Calculated properties

crystal  space group  system  functional  strain-induced change in total energy [meV/atom]  uniaxial normal stress (compression negative) [GPa]
Ru2NiAl2  I4mm  uniaxially strained by -2.4% along [001]  PET-OMat-S (machine-learned potential)  3.498  -3.560